Crystal; Space group; System; Method; Remark; Result
Sr2CuFeO3S; P4/nmm; Y substituting for Sr (9-fold site), 12.5% Y; HSE06; -; "net μ_spin per cell 19 μ_B; maximum spin magnetic moment on a single atom 4.047 μ_B"
Sn2GeSi; I212121; Bi at the Sn position (next to 2 Ge and 2 Sn), substitution level 1/16; PBEsol; doubtful; ΔE_sub 0.5 eV
CoCr2SSe3; P1; neutral Se vacancy (site 2 of 3), 28-atom cell; r²SCAN; -; "DOS within ~0.4 eV of E_F 0.457 states/eV per atom; spin polarisation of the electronic states near the Fermi level -10.31 %; net μ_spin per cell 1.124 μ_B; maximum spin magnetic moment on a single atom 2.895 μ_B"
BaCaAu10; Pmmm; neutral vacant Au site (site 1 of 5), supercell size: 24 atoms, reference: pure elements; PET-OMAD-S (machine-learned potential); -; formation enthalpy 0.7 eV
RbKZnGe; Amm2; -; SevenNet-0+D3(BJ) (machine-learned potential); -; V/N 31 A^3/atom
Nb2W2S5Se3; P1; Br at the Se position (site 1 of 3), substitution level 1/6; HSE06; -; DOS within ~0.4 eV of E_F 0.282 states/eV per atom
La2Ni2SbP; P-6m2; neutral vacant P site, supercell size: 24 atoms, reference: pure elements; HSE06; doubtful: it includes the strain energy of another functional's geometry; formation enthalpy 4.3 eV
BaMg2FeH8(10-10) slab; P-3m1; 7.8 Å thick; HSE06; -; ionization energy 5.1 eV
Sc6GeSe2S3(010) slab; C2/m; 16.8 Å thick; LDA; -; DOS within ~0.2 eV of E_F 0.537 states/eV per atom
ThCu2P2(11-20) slab; P-3m1; 7.9 Å thick; PBEsol; -; surface energy 1.2 J m⁻²
Ba2Rh3PdSb4; C222; Cd at the Sb position (site 2 of 3), substitution level 1/12; HSE06; -; ΔE_sub 1.2 eV
LaZr8; I4/mmm; -; r2SCAN+SOC; -; enthalpy of formation 0.1 eV/atom